First-principles data

transition-state theory on rev-vdW-DF2//r²SCAN+rVV10 (no better than guessing on published processes) predicts that the initial uptake of MoCl5 after the inhibitor butylphosphonic acid (100 Pa; a layer with a one-molecule gap in each cell wherever it stays) on clean TiN(100) versus amorphous SiO₂ with a surface OH density of 4.1 per nm² (precursor at 10 Pa) (remark: this method missed its lab check on sticking probabilities; first steps on ideal surfaces, not a film's selectivity; one patch of a glass that a learned potential made; the limits are for a further step that takes 1 s or no time; the slab has a lower form; this approach missed its lab check on selectivity; uptake on TiN(100) is rough) has a lower limit of log10 of the uptake rate on TiN(100) over that on SiO₂ at 250 °C of -5.6, a lower limit of log10 of the uptake rate on TiN(100) over that on SiO₂ at 400 °C of -6.5, a lower limit of log10 of the uptake rate on TiN(100) over that on SiO₂ at 550 °C of -6.2, an upper-bound log10 uptake-rate ratio TiN(100)/SiO₂ at 250 °C of -2.9, an upper-bound log10 uptake-rate ratio TiN(100)/SiO₂ at 400 °C of -3.3 and an upper-bound log10 uptake-rate ratio TiN(100)/SiO₂ at 550 °C of -3.6.